First-principles data

Within DD-PBE0 on HSE06 geometries, a nearest-neighbor Ga_Ge–Al_Ge pair in tetragonal germanium(IV) oxide (charge -1, spin 1/2, about Cs symmetry, nucleus: Al with 6 O at 1.84 to 1.98 Å, part of the defect, 1.98 Å from the atom with the most spin) is found to have a quadrupole coupling eQVzz/h of ²⁷Al of -4.29 MHz and a net spin on the atom (in its Voronoi cell) of -0.007 electrons.

The ligand transfer F* + SiH4 → H* + SiH3F, which hands H to a top Hf atom (originally bonded to 5 F and 3 O) on F-covered monoclinic HfO2(-111), 18.3 F atoms/nm² (lateral cell area of 1.31 nm²) was studied in transition-state theory on HSE06-D3(BJ)//r²SCAN+rVV10 (remark: r2SCAN+rVV10 missed its lab check on barriers; the products lie above the transition state; the starting site has a lower form; the surface is metastable, as it has a lower form), where its log10 of the rate of crossing the barrier in s⁻¹ (from the gas at 1 Torr, per free site, 150 °C) equals -7.7, its log10 of the rate of crossing the barrier in s⁻¹ (from the gas at 1 Torr, per free site, 250 °C) equals -5.9, its log10 of the rate of crossing the barrier in s⁻¹ (from the gas at 1 Torr, per free site, 350 °C) equals -4.6, its log10 of the rate constant of crossing the barrier in s⁻¹ (from the adsorbed state, 150 °C) equals -1.8, its log10 of the rate constant of crossing the barrier in s⁻¹ (from the adsorbed state, 250 °C) equals 0.6 and its log10 of the rate constant of crossing the barrier in s⁻¹ (from the adsorbed state, 350 °C) equals 2.3.

Within DFT (r2SCAN), a Cl_i center in NbC (columbium carbide) [#225] (other low-energy position, Cl in place of a host C pushed off-site, Cl neighbors Nb ×6 and C ×13, Cl offset 0.10 Å from the nearest regular C lattice site) (remark: rough, from a coarse k-mesh) is found to have a relaxation volume of 20.9 Å³.

Within binary-encounter-Bethe (BEB) theory on G0W0 levels//ωB97X-D3(BJ), gaseous P(CF3) (name: (trifluoromethyl)phosphorus) (remark: not checked against measurements) is found to have an electron energy at the peak of the ionization cross section of 95 eV.